At the HSE06 level, Pb2GeSn (Pmm2) (under 4.5 GPa) shows a density of states within about 0.2 eV of the Fermi level of 0.136 states/eV per atom.
As measured, unstrained VPt3 (phase not stated) has an ordered moment of 1 μB (for V, 1.7 K, atomically ordered). At the r²SCAN+D3(BJ) level, D022 VPt3 (I4/mmm) (+0.75% uniaxial strain along [110]) shows a density of states within about 0.2 eV of the Fermi level of 0.757 states/eV per atom, a mean Fermi velocity of 3.968 10⁵ m/s, a spin polarisation near the Fermi level of 42.56 %, a largest spin moment on one atom of 1.291 μB, an energy relative to the unstrained cell of 1.008 meV/atom and a uniaxial stress, positive in tension of 2.756 GPa.
At the r²SCAN level, HfNiAl5 (P4/mmm) shows a density of states within about 0.2 eV of the Fermi level of 0.316 states/eV per atom.
According to LDA, CoInSb (F-43m) has a density of states within about 0.2 eV of the Fermi level of 0.604 states/eV per atom and a mean Fermi velocity of 5.179 10⁵ m/s.